Computed values

Compound; Space group; Functional; Calculated band gap [eV]
hexagonal RuNb2N; P-6m2; MS-PBEl; 0.00